Simulation summary

1. wurtzite ZnO with Be on 8.33% of the cation sites, (0001) film at -2% biaxial strain, one quasi-random Zn44Be4O48 cell: r²SCAN+rVV10 effective coordination of Zn atoms 4.0, mean Zn bond length 1.951 angstrom, effective coordination of Be atoms 4.0, mean Be bond length 1.674 angstrom, effective coordination of O atoms 3.8, mean O bond length 1.908 angstrom
2. magnesium-doped wurtzite ZnO (33.3% of cation sites), stress-free, one quasi-random Zn32Mg16O48 cell: r²SCAN+rVV10 effective coordination of Zn atoms 4.0, mean Zn bond length 1.971 angstrom, effective coordination of Mg atoms 4.0, mean Mg bond length 1.960 angstrom, effective coordination of O atoms 4.0, mean O bond length 1.967 angstrom
3. beryllium-doped wurtzite ZnO (4.17% of cation sites), stress-free, one quasi-random Zn46Be2O48 cell: r²SCAN+rVV10 effective coordination of Zn atoms 4.0, mean Zn bond length 1.965 angstrom, effective coordination of Be atoms 4.0, mean Be bond length 1.691 angstrom, effective coordination of O atoms 3.9, mean O bond length 1.943 angstrom
4. zinc blende ZnO with uncompensated vacancies on 2.08% of the O sites, stress-free, Zn48O47 cell: r²SCAN+rVV10 effective coordination of Zn atoms 3.9, mean Zn bond length 1.966 angstrom, effective coordination of O atoms 4.0, mean O bond length 1.966 angstrom
5. wurtzite Zn0.67Mg0.33O with Na on 4.17% of the cation sites and compensating vacancies on 2.08% of the O sites, stress-free, one quasi-random Zn30Mg16Na2O47 cell: r²SCAN+rVV10 effective coordination of Zn atoms 3.9, mean Zn bond length 1.965 angstrom, effective coordination of Mg atoms 4.0, mean Mg bond length 1.963 angstrom, effective coordination of Na atoms 3.4, mean Na bond length 2.190 angstrom
6. Mg-doped layered hexagonal ZnO (16.7% of cation sites, layers held flat), clamped to the wurtzite phase's (0001) plane at -1% biaxial strain, one quasi-random Zn40Mg8O48 cell: r²SCAN+rVV10 effective coordination of Zn atoms 3.2, mean Zn bond length 1.885 angstrom, effective coordination of Mg atoms 4.0, mean Mg bond length 1.929 angstrom, effective coordination of O atoms 3.3, mean O bond length 1.891 angstrom
7. strontium-doped wurtzite ZnO (16.7% of cation sites), stress-free, one quasi-random Zn40Sr8O48 cell: r²SCAN+rVV10 effective coordination of Zn atoms 4.0, mean Zn bond length 1.978 angstrom, effective coordination of Sr atoms 4.1, mean Sr bond length 2.362 angstrom, effective coordination of O atoms 3.6, mean O bond length 1.993 angstrom
8. tetragonal (P42/nmc) Hf0.5Zr0.5O2 with Zn on 3.12% of the cation sites and compensating vacancies on 1.56% of the O sites, stress-free, one quasi-random Zr16Hf15ZnO63 cell: r²SCAN+rVV10 effective coordination of Zn atoms 3.6, mean Zn bond length 1.969 angstrom, effective coordination of Hf atoms 6.5, mean Hf bond length 2.131 angstrom, effective coordination of Zr atoms 6.6, mean Zr bond length 2.152 angstrom
9. layered hexagonal ZnO, held flat, stress-free: r²SCAN+rVV10 effective coordination of Zn atoms 4.4, mean Zn bond length 2.024 angstrom, effective coordination of O atoms 4.4, mean O bond length 2.024 angstrom
10. cation-deficient wurtzite ZnO with 2.08% of cation sites vacant to compensate Si on 2.08% of cation sites, stress-free, one quasi-random Zn46SiO48 cell: r²SCAN+rVV10 effective coordination of Zn atoms 3.9, mean Zn bond length 1.964 angstrom, effective coordination of Si atoms 4.0, mean Si bond length 1.653 angstrom, effective coordination of O atoms 3.8, mean O bond length 1.943 angstrom
11. monoclinic (P21/c) ZrO2 with Zn on 3.12% of the cation sites and compensating vacancies on 1.56% of the O sites, stress-free, one quasi-random Zr31ZnO63 cell: r²SCAN+rVV10 effective coordination of Zn atoms 5.5, mean Zn bond length 2.119 angstrom, effective coordination of Zr atoms 6.6, mean Zr bond length 2.138 angstrom, effective coordination of O atoms 3.4, mean O bond length 2.139 angstrom
12. tetragonal (P42/nmc) phase of ZrO₂ doped with Zn on 6.25% of cation sites, with 3.12% of the O sites vacant for charge compensation, stress-free, one quasi-random Zr30Zn2O62 cell: r²SCAN+rVV10 effective coordination of Zn atoms 3.9, mean Zn bond length 2.003 angstrom, effective coordination of Zr atoms 6.6, mean Zr bond length 2.151 angstrom, effective coordination of O atoms 3.4, mean O bond length 2.145 angstrom
13. Li/B co-substituted wurtzite ZnO with cation-site fractions of 16.7% Li and 16.7% B, stress-free, one quasi-random Zn32Li8B8O48 cell: r²SCAN+rVV10 effective coordination of Zn atoms 3.8, mean Zn bond length 1.955 angstrom, effective coordination of Li atoms 3.5, mean Li bond length 1.911 angstrom, effective coordination of B atoms 3.1, mean B bond length 1.407 angstrom
14. tetragonal (P42/nmc) Hf0.5Zr0.5O2 with Zn on 9.38% of the cation sites and compensating vacancies on 4.69% of the O sites, stress-free, one quasi-random Zr15Hf14Zn3O61 cell: r²SCAN+rVV10 (remark: the tetragonal cell is distorted, and is tetragonal only on average) effective coordination of Zn atoms 4.1, mean Zn bond length 2.015 angstrom, effective coordination of Hf atoms 6.6, mean Hf bond length 2.129 angstrom, effective coordination of Zr atoms 6.6, mean Zr bond length 2.143 angstrom
15. layered hexagonal (held flat) ZnO with Mg on 50% of the cation sites, stress-free, one quasi-random Zn24Mg24O48 cell: r²SCAN+rVV10 effective coordination of Zn atoms 4.7, mean Zn bond length 2.041 angstrom, effective coordination of Mg atoms 4.8, mean Mg bond length 2.031 angstrom, effective coordination of O atoms 4.8, mean O bond length 2.036 angstrom
16. Zn/Ti co-substituted wurtzite Al₀.₆₇Sc₀.₃₃N with cation-site fractions of 8.33% Zn and 8.33% Ti, stress-free, one quasi-random Al24Sc16Ti4Zn4N48 cell: r²SCAN+rVV10 effective coordination of Zn atoms 3.9, mean Zn bond length 2.051 angstrom, effective coordination of N atoms 3.7, mean N bond length 1.958 angstrom